Simulation summary

## SnSi2CGe2 in Imm2
LDA results
density of states within about 0.2 eV of the Fermi energy: 0.201 states/eV per atom

## La3Ni2B2N3 in I4/mmm, (100) slab, 3.7 Å film
PBE results
remark: doubtful
density of states within about 0.2 eV of the Fermi energy: 0.393 states/eV per atom

## Ti2Mo5 in C2/m, (100) surface, 9.8 Å film
LDA results
density of states within about 0.2 eV of the Fermi energy: 0.936 states/eV per atom

## HfVNiSi2 in I-4m2, (100) surface, 5.6 Å film
PBE results
density of states within about 0.2 eV of the Fermi energy: 0.994 states/eV per atom

## GeNiSi in F-43m, (110) surface, 3.9 Å film
PBEsol results
density of states within about 0.2 eV of the Fermi energy: 0.394 states/eV per atom

## PdNi2 in P-3m1, (10-10) slab, 11.4 Å film
PBE results
remark: doubtful
density of states within about 0.2 eV of the Fermi energy: 1.657 states/eV per atom
largest single-site spin moment (m_max): 0.837 μ_B

## PdNb2O3S3 in Cm
PBE+D3(BJ) results
density of states within about 0.2 eV of the Fermi energy: 0.131 states/eV per atom

## CuAl5 in P2/m, (001) surface, 6.7 Å film
LDA results
density of states within about 0.2 eV of the Fermi energy: 0.525 states/eV per atom